Simulation summary

PET-OMAD-S (machine-learned potential) predicts that Mg3YSc3 in P63/m has a C44 of 29.66 GPa, a Poisson's ratio (Voigt–Reuss–Hill average) of 0.252, a speed of sound (longitudinal, polycrystalline) of 5.136 km s⁻¹, a polycrystalline transverse sound velocity of 2.958 km s⁻¹ and an elastic Debye temperature θD of 338.5 K.